At the HSE06 on r2SCAN+rVV10 geometries level, 2D SiGeTe2 (SnS prototype), top Si+Te, bottom Ge+Te (structure relaxed starting from a polar configuration) (remark: not checked against measurements; another form is lower than the polar one) shows a valence band maximum relative to the vacuum above, at 0.75 of the way from Γ to X of -4.196 eV and an energy of the conduction band bottom at 0.85 of the Γ-to-Y line with the top-side vacuum level set to zero of -3.300 eV.
At the PBEsol with spin-orbit coupling level, a single layer of NbOI2-type TaOBr2 (structure relaxed starting from a polar configuration) (remark: not checked against measurements; it has no polar well) shows a valence band maximum relative to the vacuum above (at X) of -5.360 eV and a conduction band minimum at Y relative to the top vacuum level of -4.516 eV.
According to rev-vdW-DF2 with spin-orbit coupling, a 6-layer stack of WS2 in AbA BcB CaC AbA BcB AbA stacking (sites lettered from the bottom, anions in capitals) (remark: not checked against measurements) has an E_VBM(Γ) − E_vac (top side) of -5.341 eV, a contribution of layer 1 from the bottom to the valence band maximum of 0.00 %, a contribution of layer 2 from the bottom to the valence band maximum of 2 %, a contribution of layer 3 from the bottom to the valence band maximum of 12 %, a contribution of layer 4 from the bottom to the valence band maximum of 34 % and a contribution of layer 5 from the bottom to the valence band maximum of 41 %.
At the rev-vdW-DF2 level, 2L WSSe (SWSe–SeWS, AbA BcB stacking) (anion sites in capitals, lowest plane first, at a biaxial strain of +4%) (remark: not checked against measurements) shows a valence band maximum with respect to the top-surface vacuum level of -5.670 eV and a conduction band edge with respect to the vacuum level above the slab of -4.913 eV.